First-principles data

heavily iodine-doped ZnO (P63mc, 6.25% of the oxygen replaced, 2.6×10²¹ dopant atoms/cm³), periodically repeated neutral dopants, lattice constants fixed at the undoped r2SCAN values, no SOC by LAK on r2SCAN geometries (remark: the same calculation in HSE06 missed its lab check) → optical effective mass along the c axis (undoped host, rigid bands, same electron concentration) 0.567 m_0, optical effective mass perpendicular to the c axis (undoped host, rigid bands, same electron concentration) 0.586 m_0
isolated neutral H–Re atom pair, most stable electronic state found by scalar-relativistic r2SCAN → E(HOMO) at a distance of 0.7 Å -5.09 eV, E(HOMO) at a distance of 0.8 Å -4.96 eV, E(HOMO) at a distance of 0.9 Å -4.84 eV, E(HOMO) at a distance of 1 Å -4.74 eV, E(HOMO) at a distance of 1.1 Å -4.66 eV, E(HOMO) at a distance of 1.2 Å -4.60 eV